Calculated properties

1. cubic diamond (C), Sn_C–Mg_C center, charge +2, spin 1, about C3v symmetry, nucleus: C with 4 C at 1.51 to 1.56 Å, 1.51 Å from the atom with the most spin, mean of 6 alike: HSE (remark: probably depends on the cell's size) ¹³C hyperfine A-tensor eigenvalue closest to zero -1.83 MHz, intermediate-magnitude principal value of the ¹³C hyperfine tensor -4.85 MHz, ¹³C hyperfine tensor eigenvalue with the largest absolute value -5.72 MHz, core spin-polarisation contribution to the ¹³C Fermi contact term -0.91 MHz